According to r2SCAN meta-GGA, In4NSbPAs (Cm) (-0.75% uniaxial strain parallel to [010]) (remark: without LO-TO splitting) has a highest phonon wavenumber at q = 0 (without LO–TO splitting) of 493 cm^-1. According to PET-OMAD-S (machine-learned potential), MgCu2GeSe4 (I-42m) has a mean atomic volume of 22.2 Å3/atom. At the PET-OMat-S (machine-learned potential) level, AlNiRuNb (I-4m2) (at a pressure of 4 GPa) (remark: without LO-TO splitting) shows a highest phonon wavenumber at q = 0 (without LO–TO splitting) of 333 cm^-1. At the LDA+SOC level, LiLaS2 (R3m) shows a directional harmonic mean hole mass ⟨1/m_h*⟩⁻¹ of 0.846 m₀. At the DFT (PBEsol) level, TiMo2Ir (F-43m) shows a resistivity ρ at 300 K of 48.5 μΩ·cm. According to HSE06 hybrid DFT, HgLiAgSiS4 (I-4) has a computed lowest direct band-gap energy E_dir of 2.476 eV. At the DFT (PBEsol) level, Ir3Ru (Cmmm) shows a resistivity ρ at 300 K of 5.4 μΩ·cm. At the Stillinger-Weber (force field) level, ZnHg2CdTeS3 (Amm2) (shear strain of +6.75% between the [010] and [001] directions) shows a strain energy of 12.00 meV atom⁻¹ and a σ_shear of 2.177 GPa. According to vdW-DF3-opt1, SnCdRb2Br6 (R3) has a formation energy of -1.46 eV per atom. At the SG4 level, TiPtCu4 (F-43m) shows a mean atomic volume of 12.5 Å3/atom. At the r2SCAN meta-GGA level, NiAs-type scandium monotelluride (biaxially strained by -1% in the (11-20) plane) (remark: without LO-TO splitting) shows a highest phonon wavenumber at q = 0 (without LO–TO splitting) of 219 cm^-1. At the HSE06 hybrid DFT level, Pd3LiNaO4 (Imm2) shows a calculated density of 6.371 g cm⁻³, an average nearest-neighbour interatomic distance of 2.066 Å, a cell parameter a of 2.989 Å, a b-axis length of 5.397 Å, a unit-cell edge length c of 13.35 Å and an average distance from Na to its 4 nearest neighbors of 2.335 Å.